Calculations on Pb$_{2}$NH (No. 164) with vdW-DF2 yield a stiffness matrix element C13 of 19.24 GPa, a stiffness matrix element C33 of 65.97 GPa, a stiffness matrix element C44 of 5.88 GPa, a Hill-averaged Poisson ratio of 0.396, an aggregate compressional wave velocity V$_{P}$ of 2.494 km s⁻¹ and a v$_{t}$ (polycrystal) of 1.036 km s⁻¹.
Calculations on CdGa4P4Se (R3m) with GW (G0W0 from PBE) yield a calculated direct gap E$_{g}$,dir of 2.089 eV.
Measurements on ZnF2 (P42/mnm) find a band gap of 7.0 eV. With LDA (VWN), we obtain for zinc fluoride (No. 166) a calculated direct gap E$_{g}$,dir of 3.816 eV.
With GGA-PBEsol, we obtain for K$_{2}$PdO$_{3}$ (No. 12) a CBM effective mass of 2.22 m_0.
With evGW0@r2SCAN, we obtain for YTl2BiS4 (P2/m) a calculated bandgap of 1.37 eV.
Calculations on BaMn$_{2}$NAs (No. 107) with DFT-LDA yield a net magnetization of 0.47 Bohr magnetons per atom.
With DD-RSH-CAM, we obtain for KNaLi$_{2}$S$_{2}$ (No. 99) a calculated bandgap of 4.66 eV.
Calculations on SrMg$_{2}$H$_{6}$ (No. 162) ((11$\bar{2}$0) plane strained biaxially by -0.75%) with vdW-DF-C09 yield a min. optical phonon freq. at Γ (imag. as negative) of 44.92 cm^-1.
With DFT-LDA, we obtain for AlGa2As2Sb (P3m1) a formation energy from the elements of -0.25 eV atom⁻¹.
Calculations on Mg2RhAl2In (C2/m) with BEEF-vdW yield a calculated bandgap of 0.00 eV.
With r2SCAN+SOC, we obtain for Y6Zn4GaSn (C2/m) a N(E) within ~0.4 eV of E$_{F}$ of 0.582 states/eV per atom.
Calculations on Ba$_{2}$BiSbO$_{6}$ (No. 148) ((0001) plane strained biaxially by -1%) with PET-OMAD-S (machine-learned potential) yield an energy difference ΔE with respect to the unstrained lattice of 2.022 meV per atom and an average in-plane stress (tensile positive) of -2.055 GPa.
Calculations on Ta$_{2}$Pt$_{3}$ (No. 139) with SCAN+rVV10 yield a formation energy from the elements of -0.78 eV atom⁻¹.
With DFT-LDA, we obtain for W2IrCo (P4/mmm) a cell volume per atom of 13.5 Å^3/atom.
With GGA-PBEsol, we obtain for wurtzite aluminum nitride (-2.4% biaxial strain parallel to (11$\bar{2}$0), zero out-of-plane strain) an energy difference ΔE with respect to the unstrained lattice of 18.69 meV per atom and an average in-plane stress (tensile positive) of -12.29 GPa.
Calculations on K$_{2}$H$_{2}$Se (No. 15) with DFT-LDA (remark: without LO-TO splitting) yield a highest phonon wavenumber at q = 0 (without LO–TO splitting) of 4045 cm^-1.